formula, space group, system, method, remark, result
As4O8, "C2/c, monoclinic", -, HSE06 hybrid DFT, -, calculated direct gap Eg^dir 5.12 eV; calculated band-gap energy (incl. SOC) 4.89 eV
Cr9S14, P6/m, -, r2SCAN meta-GGA, the magnetic order is undecided, total magnetic moment per atom 0.35 μ_B/atom
Gd4IrTe3, "P2_1/m, monoclinic", -, r2SCAN+rVV10, -, shear modulus of elasticity 29 GPa; Young's modulus of elasticity 74 GPa
ScSiS3, "R-3, rhombohedral", (0001)-oriented surface, r2SCAN+rVV10, -, specific surface energy 0.15 J/m²